Computed values

Si5C3 [Amm2], at 16 GPa; r²SCAN; average volume per atom: 11.2 Å³ per atom
MoWN4 [Pmm2]; B1WC; average volume per atom: 9.3 Å³ per atom